DFT results

| Formula | System | Functional | Remark | Base-10 logarithm of the high-pressure limiting rate constant (in s⁻¹) at 200 °C | Base-10 logarithm of the high-pressure limiting rate constant (in s⁻¹) at 300 °C | Base-10 logarithm of the high-pressure limiting rate constant (in s⁻¹) at 400 °C |
|---|---|---|---|---|---|---|
| gas-phase reaction GaMe2(NHiPr) → GaMe2(NH2) + propene | - | transition-state theory on PBE0-D3(BJ) | not checked against measurements | -18.4 | -12.8 | -8.9 |
| gas-phase reaction Hf(NiPr2)(OMe)3 → HfH(OMe)3 + iPrN=CMe2 | - | transition-state theory on ωB97M(2)//PBE0-D3(BJ) | not checked against measurements; the saddle lies below the separated products | -5.7 | -2.4 | 0.0 |
| gas-phase reaction AlH2(SMe) → AlH + MeSH | - | transition-state theory on CCSD(T)//PBE0-D3(BJ) | not checked against measurements | -15.4 | -10.3 | -6.8 |
| the gas-phase reaction AlH2(hmds) → AlH + SiMe3(NHSiMe3) | hmds: bis(trimethylsilyl)amido | transition-state theory on ωB97M-V//PBE0-D3(BJ) | not checked against measurements | -19.6 | -13.8 | -9.7 |
| gas-phase reaction Y(OEt)3 → Y(OH)(OEt)2 + C2H4 | - | transition-state theory on ωB97M-V//PBE0-D3(BJ) | not checked against measurements | -17.5 | -12.1 | -8.2 |
| gas-phase reaction InH2(CF3) → InH + CHF3 | - | transition-state theory on CCSD(T)//PBE0-D3(BJ) | not checked against measurements | -9.9 | -5.8 | -2.9 |
| gas-phase reaction ZnH(vinyl) → Zn + C2H4 | - | transition-state theory on r2SCAN-D4//PBE0-D3(BJ) | not checked against measurements | -18.3 | -12.7 | -8.7 |
| the gas-phase reaction SiMe(OMe)3 → SiHMe(OMe)2 + HCHO | - | transition-state theory on PBE0-D3(BJ) | not checked against measurements | -20.2 | -14.4 | -10.3 |
| gas-phase reaction Ti(iBu)4 → TiH(iBu)3 + Me2C=CH2 | - | transition-state theory on ωB97M(2)//ωB97M-V | not checked against measurements; the saddle lies below the separated products | 0.0 | 2.2 | 3.8 |
| gas-phase reaction Zn(iPr)Cl → ZnHCl + propene | - | transition-state theory on ωB97M-V//PBE0-D3(BJ) | not checked against measurements | -10.8 | -6.5 | -3.5 |
| gas-phase reaction B(NEt2)3 → B(NHEt)(NEt2)2 + C2H4 | - | transition-state theory on r2SCAN-D4//PBE0-D3(BJ) | not checked against measurements | -18.2 | -12.6 | -8.6 |
| gas-phase reaction Sn(OtBu)4 → Sn(OH)(OtBu)3 + Me2C=CH2 | - | transition-state theory on ωB97M-V//PBE0-D3(BJ) | not checked against measurements | -11.8 | -7.2 | -3.9 |
| gas-phase reaction BH2(nPr) → BH3 + propene | - | transition-state theory on PBE0-D3(BJ)//ωB97M-V | not checked against measurements; the saddle lies below the separated products | 1.4 | 4.2 | 6.1 |
| gas-phase reaction AlH2I → AlH + HI | - | transition-state theory on ωB97M-V | not checked against measurements | -15.0 | -10.0 | -6.4 |
| gas-phase reaction Zr(NHEt)(NMe2)3 → ZrH(NMe2)3 + HN=CHMe | - | transition-state theory on PBE0-D3(BJ) | not checked against measurements; the saddle lies below the separated products | -6.0 | -2.7 | -0.4 |
| the gas-phase reaction W(NEt2)5 → W(NHEt)(NEt2)4 + C2H4 | - | transition-state theory on PBE0-D3(BJ) | not checked against measurements | -15.8 | -10.6 | -7.0 |
| gas-phase reaction GeMe3(OiPr) → GeMe3(OH) + propene | - | transition-state theory on r2SCAN-D4//PBE0-D3(BJ) | not checked against measurements | -13.0 | -8.3 | -5.0 |
| gas-phase reaction SbH2(NHtBu) → SbH2(NH2) + Me2C=CH2 | - | transition-state theory on CCSD(T)//PBE0-D3(BJ) | not checked against measurements | -17.0 | -11.6 | -7.9 |
| gas-phase reaction GaCl2(NEt2) → GaHCl2 + EtN=CHMe | - | transition-state theory on PBE0-D3(BJ) | not checked against measurements | -4.6 | -1.4 | 0.8 |
| the gas-phase reaction AsH2(NHMe) → AsH3 + HN=CH2 | - | transition-state theory on ωB97M-V//PBE0-D3(BJ) | not checked against measurements | -18.2 | -12.7 | -8.9 |
| the gas-phase reaction AsH2(NEtMe) → AsH + HNEtMe | - | transition-state theory on ωB97M(2)//PBE0-D3(BJ) | not checked against measurements; the products need a change of spin | -6.3 | -2.9 | -0.4 |
| gas-phase reaction GaMe2(OEt) → GaMe2(OH) + C2H4 | - | transition-state theory on CCSD(T)//PBE0-D3(BJ) | not checked against measurements | -15.7 | -10.6 | -6.9 |
| gas-phase reaction InMe2(NHiPr) → InMe2(NH2) + propene | - | transition-state theory on PBE0-D3(BJ) | not checked against measurements | -15.4 | -10.3 | -6.8 |
| gas-phase reaction Si(iPr)(OMe)3 → SiH(OMe)3 + propene | - | transition-state theory on CCSD(T)//PBE0-D3(BJ) | not checked against measurements | -26.6 | -19.7 | -14.9 |
| gas-phase reaction Ag(OMe) → AgH + HCHO | - | transition-state theory on ωB97M-V//PBE0-D3(BJ) | not checked against measurements | 1.2 | 3.4 | 4.9 |